DFT results

HSE06 hybrid DFT gives PbCd3Zn2Se6 (space group No. 8) a formation energy of -0.71 eV per atom.

HSE06 hybrid DFT predicts that GaAl6P4As3 (space group No. 160) (remark: doubtful: it includes the strain energy of another functional's geometry) has a formation energy of -0.65 eV per atom.

HSE06 hybrid DFT predicts that Sr2PdPtGe6 (space group No. 38) has a formation energy of -0.62 eV per atom.

r2SCAN+SOC predicts that La2ScGa2 (space group No. 71) has a formation energy of -0.53 eV per atom.

r2SCAN meta-GGA gives ScZrIr2 (space group No. 123) a formation energy of -1.01 eV per atom.

r2SCAN+D3(BJ)-ATM predicts that Ti6In2N (space group P-3m1) has a formation energy of -0.68 eV per atom.

RPA@r2SCAN gives Na2LiRhH6 (space group No. 225) a formation energy of -0.38 eV per atom.

r2SCAN+SOC predicts that Ti2Ta3VC4 (space group No. 5) has a formation energy of -0.76 eV per atom.